At the HSE06 level, Rb2PbHfSe4 [P2/m] shows a calculated electronic band gap of 1.24 eV.
According to PET-OMAD-S (machine-learned potential), trigonal SrNa$_{2}$S$_{2}$ [P-3m1] has a G$_{H}$ of 22.10 GPa, a Young's modulus E in the Hill approximation of 55.48 GPa, an elastic stiffness coefficient c$_{11}$ of 67.58 GPa, an elastic stiffness coefficient c$_{12}$ of 24.22 GPa, an elastic stiffness coefficient c$_{13}$ of 25.20 GPa and an elastic stiffness coefficient c$_{33}$ of 56.49 GPa.
According to r2SCAN, orthorhombic BaTiSb$_{2}$ [Cmcm] has a formation energy from the elements of -0.80 eV/atom.
According to TPSS, triclinic C$_{10}$H$_{24}$Cu$_{2}$N$_{4}$O$_{8}$ [P-1] (under 2 GPa pressure) (remark: not the ground state; doubtful) has a hole effective mass (harmonic mean over directions) of 3.544 m_e.
At the r²SCAN+D3(BJ) level, triclinic C$_{6}$H$_{8}$I$_{4}$Hg$_{2}$N$_{2}$ [P-1] (under 2 GPa pressure) shows an average volume per atom of 15.6 Å³/atom.
According to LDA, trigonal Ga$_{5}$Al$_{3}$Se$_{7}$S [P3m1] has a calculated E$_{g}$ (direct) of 0.774 eV.
At the PET-OMat-S (machine-learned potential) level, trigonal Ir$_{2}$CoPdSi$_{2}$ [P3m1] shows a formation energy from the elements of -0.41 eV/atom.
According to PBEsol, orthorhombic AgCuCoSn [Pmmm] has an average DOS within approximately ±0.2 eV of the Fermi level of 0.653 states/eV per atom and an average v$_{F}$ of 3.691 10⁵ m/s.